DFT results

formula	system	functional	remark	number of spin-up minus spin-down electrons with the atoms 0.4 Å apart
isolated neutral I–Ir atom pair	lowest-lying state found, unrestricted orbitals	scalar-relativistic LDA	unlike r2SCAN's	0.00